DFT results

Crystal & Space group & Method & Calculated VBM–CBM gap [eV] \\
\hline
Mg4VO5 & C2/m & HSE06 & 3.3 \\